First-principles data

IrRhAu4Zn10 (Cmmm) by r²SCAN (remark: doubtful: it includes the strain energy of another functional's geometry) -> E_mix (ref. IrAu2Zn5 and RhAu2Zn5, both I4/mmm) 0.289 meV atom⁻¹